DFT results

r²SCAN+SOC predicts that W2TaTi [P-3m1, no. 164] has a DOS within ~0.4 eV of EF of 0.989 states/eV per atom.
GGA-PBEsol predicts that platinum-site iridium (next to 3 Ni and 9 Pt) in Ni4Pt3 [R-3m, no. 166] (doped with 16.7% iridium) has a DOS within ~0.4 eV of EF of 1.523 states/eV per atom, a spin polarization P close to the Fermi level of -41.29 %, a total spin magnetic moment of the cell of 5.576 μ_B and a max. atomic spin moment ms of 0.725 μ_B.